{"formula": "HfCl₄ on Ge(100)-(2×1) bearing a SH–H pair on every dimer in the same-side (non-alternating) arrangement along the row", "case": "0.78 intact molecules per nm²", "xc": "r2SCAN+rVV10", "shortest bond from adsorbate Hf to surface S [Å]": 2.82, "largest change in Hf-Cl bond length on adsorption [Å]": 0.102}